amorphous ternary oxide containing indium and zinc in a mole ratio of 1 to 1, O atom (bonded to 3 In and 1 Zn at 2.01 to 2.28 Å), quenched structure 7, no defects
functional: r2SCAN with semicore states
remark: such values missed their lab check; a learned potential made the glass; the sign means little, as η is near 1
¹⁷O quadrupole coupling C_Q (eQV_zz/h): 2.19 MHz

amorphous ternary oxide containing indium and gallium in a mole ratio of 2 to 1, O atom (bonded to 2 In and 1 Ga; 3.23 Å from the defect) at an O vacancy (charge +2; the missing O was bonded to 4 In; nearest metals In at 2.2 Å, In at 2.4 Å, In at 2.6 Å, In at 2.7 Å and In at 3.5 Å)
functional: LAK on r2SCAN geometries
remark: such values missed their lab check; a learned potential made the glass
¹⁷O quadrupole coupling C_Q (eQV_zz/h): 3.39 MHz

amorphous In-Ga-Zn oxide (In:Ga:Zn = 2:3:1), O atom (neighbours Ga at 1.84 Å (which has 4 O), Zn at 1.90 Å (4 O), In at 2.05 Å (3 O); 2.58 Å from the defect) at an O vacancy holding one H (charge -1; as H on metal; the missing O was bonded to 3 In; nearest metals In at 1.8 Å, In at 2.3 Å, In at 2.5 Å, Zn at 2.9 Å and Ga at 3.0 Å)
functional: HSE06 on r2SCAN geometries
remark: such values missed their lab check; a learned potential made the glass; metals trap two of the electrons, and in HSE06 such forms are almost never as stable as charge +1
¹⁷O quadrupole coupling C_Q (eQV_zz/h): 4.86 MHz
quadrupolar asymmetry: 0.49

amorphous 3:2:1 indium-gallium-zinc oxide, O atom (bonded to 2 Ga and 1 Zn at 1.81 to 2.02 Å), quenched structure 4, no defects
functional: r2SCAN with semicore states
remark: such values missed their lab check; a learned potential made the glass
¹⁷O quadrupole coupling C_Q (eQV_zz/h): 5.42 MHz